When InP (F-43m) is measured, the electron mass is 0.075 m_e (band edge).
Q: What does RPBE give for zinc-blende InP?
A: The mean electron mass is 0.06 electron masses.

Q: What does DFT (PBEsol) give for Ti3SiO8 (C2/m) (remark: doubtful)?
A: The mean electron mass is 0.91 electron masses.

Q: What does DFT (PBEsol) give for NbTaAg2O6 (R3, rhombohedral) (biaxial ε_∥ = +0.8%, (11-20) plane)?
A: The mean electron mass is 0.61 electron masses.

Q: What does RPBE give for TaAlCa2O6 (I4/m, tetragonal) (external pressure of 4 GPa)?
A: The mean electron mass is 1.26 electron masses.

Q: What does r2SCAN meta-GGA give for Ga3AlIn2N6 (P31m)?
A: The mean electron mass is 0.16 electron masses.

Q: What does DFT (PBEsol) give for InGa3Al2N6 (R3) (+1.5% biaxial strain in the (0001) plane)?
A: The mean electron mass is 0.19 electron masses.

Q: What does SCAN give for NbCu2KSe4 (Ama2, orthorhombic) (remark: doubtful)?
A: The mean electron mass is 1.49 electron masses.

Task: estimate the WC result for WSnS5 (C2, monoclinic) ([010], [100] shear strain component = +4.5%) (remark: doubtful: the cells may differ in a second way, such as a distortion that only some of them made, so their differences needn't come from the stated change).
Answer: mean electron mass 0.65 electron masses

Task: estimate the rVV10 result for trigonal Se (P3_221, trigonal) (-2.25% [11-20] uniaxial strain).
Answer: mean electron mass 0.12 electron masses

Q: What does DFT-LDA give for Ga3AlO6 (R-3, rhombohedral)?
A: The mean electron mass is 0.29 electron masses.

Task: estimate the rev-vdW-DF2 result for AlB3N4 (Pmm2, orthorhombic).
Answer: mean electron mass 1.05 electron masses

Q: What does r2SCAN meta-GGA give for In2GeSiO7 (Cm, monoclinic)?
A: The mean electron mass is 0.32 electron masses.

Q: What does PBEsol+D3(BJ) give for Ge3Sn2SiN8 (Pm, monoclinic) (+2% [100] uniaxial strain)?
A: The mean electron mass is 0.23 electron masses.

Task: estimate the optB88-vdW result for In2YN3 (P-3m1, trigonal).
Answer: mean electron mass 0.14 electron masses

Q: What does r2SCAN meta-GGA give for KNaH4N2 (Pm) (at 3 GPa)?
A: The mean electron mass is 0.43 electron masses.

Task: estimate the DFT (PBE) result for Al2LuLaO6 (P4/mmm, tetragonal) (external pressure of 3 GPa).
Answer: mean electron mass 0.53 electron masses